First-principles data

With r²SCAN+U, we obtain for V5MgO10 (space group P1) (remark: without scattering by spins) an a-axis lattice thermal conductivity κ_lat at 300 K (r2SCAN+U, phonon BTE) of 3.23 W/m·K, a lattice contribution to the thermal conductivity along b at 300 K (Peierls–Boltzmann equation, r2SCAN with a Hubbard U correction) of 2.59 W/m·K, a lattice thermal conductivity along the c axis at 300 K (BTE, r2SCAN+U) of 3.90 W/m·K, a r2SCAN+U Boltzmann-transport lattice thermal conductivity κ_l along the highest-κ direction at 300 K of 4.12 W/m·K and a r2SCAN+U BTE mean phonon thermal conductivity at 300 K neglecting phonon-isotope scattering of 3.49 W/m·K.